DFT results

Calculations on the dissociative attachment of a free electron to RuCl₂Br (gas phase, products RuCl₂⁻ and Br) with r2SCAN-D4//ωB97X-D3(BJ) (remark: not checked against measurements) yield a thermochemical threshold energy at 0 K of -0.13 eV.
Calculations on antipolar orthorhombic (Pbca) ZrO2 with La on 6.25% of the cation sites, compensating vacancies on 1.56% of the O sites and uncompensated vacancies on 1.56% of the O sites (stress-free, one quasi-random Zr30La2O62 cell) with r2SCAN (remark: not checked against measurements) yield an energy relative to the polar Pca21 phase of -5.0 meV per formula unit.
Calculations on the reaction SiCl3I* → SiCl3* + I* on Si-terminated TiSi(210) (axes b < c < a) with rev-vdW-DF2 yield a Si-I distance in the transition state (breaking bond) of 2.57 Å, a magnitude of the transition state's imaginary frequency (rigid slab) of 43 cm-1, a net Bader charge on the adsorbate in the transition state of -0.19 e and a zero-point correction to the forward barrier of -0.02 eV.
With HSE06, we obtain for molecular N₂ trapped interstitially in an amorphous In/Ga/Zn oxide, In:Ga:Zn = 1:3:2 (mean of sites neighboring voids, εF at the CBM, chemical potential set by N₂ gas) (remark: a learned potential made the glass; not checked against measurements; without dispersion) a formation energy (charge 0) of 1.31 eV.
Calculations on an additional rhodium atom in the amorphous HfO₂ matrix (charge state +1, averaged over the lowest-energy site in each cell) with r2SCAN (remark: this method missed its lab check; a learned potential made the glass) yield a distance from Rh to its nearest atom of 2.02 Å.
Calculations on Ti at the Zn position (Ti_Zn) in rhombohedral ZnInGaO₄ [R3m] with r2SCAN yield a Bader charge of the Ti atom (defect charge +2) of 2.28 e.
With ωB97M(2)//PBE0-D3(BJ), we obtain for the gas-phase reaction Ir(MeCp)(CO)2 → Ir(CO)2 + MeCp (remark: not checked against measurements; far from the other functionals; spin-orbit coupling is treated only roughly) a bond dissociation enthalpy at 298 K of 426.5 kJ/mol.
With HSE06-D3(BJ)//r2SCAN+rVV10, we obtain for the reaction PH3(g) → PH2* + H* (dissociative adsorption; PH2 goes to the Si atom and H to the Ge atom) at neighbouring atoms of two dimers in one row (bare Si and bare Ge) on bare Si(001)-2×1 surface (A = 2.36 nm² per surface cell) (remark: r2SCAN+rVV10 missed its lab check on barriers; a state with two lone dangling bonds may have a lower, spin-polarized form) an activation barrier (from the adsorbed state) of 0.71 eV, a transition-state energy (relative to the separated reactants) of -0.69 eV and a reverse barrier of 1.13 eV.
Calculations on hexagonal Hf₅Ir₃ [P6₃/mcm] (relaxed using the r2SCAN functional) with PBEsol + Boltzmann transport with a constant mean free path (remark: not checked against measurements) yield a transverse orbital magnetoresistance Δρ/ρ (averaged over three axes, with field times mean free path at 100 T nm) of 5.6 %, a transverse orbital magnetoresistance Δρ/ρ (averaged over three axes, with field times mean free path at 1000 T nm) of 100 %, a longitudinal orbital magnetoresistance Δρ/ρ (averaged over three axes, with field times mean free path at 100 T nm) of 2.9 % and a longitudinal orbital magnetoresistance Δρ/ρ (averaged over three axes, with field times mean free path at 1000 T nm) of 35 %.
Calculations on an AbA BcB-stacked MoSe₂ bilayer at 0° twist (vertical pressure Pz = 2 GPa, site labels in bottom-up order, uppercase anions) with r2SCAN+rVV10 (remark: not checked against measurements) yield an electron transfer from the lower layer to the upper of 2.46 ×10¹² cm⁻².
With DD-r2SCAN, we obtain for the complex formed by H at an interstitial site and a vacant O site (Hᵢ–Va_O) in alpha-quartz SiO₂ (lowest formation energy configuration for each q) (remark: not checked against measurements) a relaxation volume (charge -1, Fermi level at the valence band top) of -2.7 Å³, a relaxation volume (charge -1, Fermi level at the conduction band bottom) of -23.4 Å³, a slope of the formation energy with tensile biaxial strain in the (001) plane (charge -1, Fermi level at the valence band top) of 1 meV/%, a slope of the formation energy with tensile strain under uniaxial stress along [100] (charge -1, Fermi level at the valence band top, minimum over orientations) of -8 meV/% and a slope of the formation energy with tensile strain under uniaxial stress along [100] (charge -1, Fermi level at the valence band top, maximum over orientations) of 13 meV/%.
Calculations on gaseous SnH3(SMe)⁻ (doublet, anion of: trihydrido(methanethiolato)tin) with ωB97X-D3(BJ) yield a zero-point energy of 1.521 eV.
Calculations on a C atom (in CH3O; bonded to 3 H and O) of reacted HCHO (turned into CH3O (with H from the slab, on Ru)) on Ru(0001), with a full layer of H in fcc hollows (coverage 0.99 per nm²) with PBEsol ΔSCF on r2SCAN+rVV10 geometries (remark: not checked against measurements; other products may be lower) yield a core-level C 1s binding-energy shift (relative to C bonded to 2 H and O in gaseous HCHO, after adding the adsorbate-free surface's work function) of -3.61 eV.
With CCSD(T)//ωB97X-D3(BJ), we obtain for the removal of OH from gaseous Co(OH)₂ to leave Co(OH) (remark: not checked against measurements) a bond dissociation energy at 0 K of 4.51 eV.
Calculations on one Cl2 molecule in amorphous-phase Si₄O₅N₂ (static structure, most stable location in one simulation box, center-to-nearest-atom distance in undisturbed glass: 2.72 Å, shortest contact: Cl···O 2.82 Å) with r2SCAN+rVV10 (remark: a learned potential made the glass; for the intact gas, which may also react with the glass) yield a harmonic wavenumber of the guest with the glass held still (highest mode) of 550 cm-1, a harmonic wavenumber of the guest with the glass held still (2nd highest mode) of 200 cm-1, a harmonic wavenumber of the guest with the glass held still (3rd highest mode) of 180 cm-1, a harmonic wavenumber of the guest with the glass held still (4th highest mode) of 90 cm-1, a harmonic wavenumber of the guest with the glass held still (5th highest mode) of 80 cm-1 and a harmonic wavenumber of the guest with the glass held still (6th highest mode) of 70 cm-1.
With rev-vdW-DF2, we obtain for the reaction CH4* → CH3* + H* on Si-terminated HfSi(210) (axes b < c < a) (remark: not checked against measurements) a reaction energy (each species adsorbed separately) of 0.56 eV.